Crystal	System	Method	Remark	Result
amorphous InGaZnO4 (cooled at 270 K/ps)	O atom (bonded to 1 In, 2 Ga and 1 Zn; to 1 In, 1 Ga and 1 Zn without the defect; 3.20 Å from the defect) at an O vacancy (charge 0; the missing O was bonded to 1 In, 1 Ga and 2 Zn; nearest metals Zn at 1.7 Å, Zn at 1.7 Å, Ga at 1.7 Å, In at 2.4 Å and In at 3.4 Å)	r2SCAN meta-GGA	such values missed their lab check; a learned potential made the glass; includes a lasting rearrangement of the glass	¹⁷O C_Q 2.79 MHz; EFG tensor asymmetry 0.61
non-crystalline SiO2 with an areal fluorine density of 4.1 atoms nm⁻²	reaction MoCl5 → MoCl4* + Cl*, lateral cell area 1.45 nm², under 10 Pa of gas	transition-state theory on r²SCAN+rVV10	this method missed its lab check on sticking probabilities; one patch of a glass that a learned potential made; the slab has a lower form; with estimated vibrations	log10(r_net / s⁻¹) per site at 150 °C, competing reactions neglected -26.2; log10(r_net / s⁻¹) per site at 250 °C, competing reactions neglected -21.5; log10(r_net / s⁻¹) per site at 350 °C, competing reactions neglected -18.2; log10(r_net / s⁻¹) per site at 450 °C, competing reactions neglected -15.8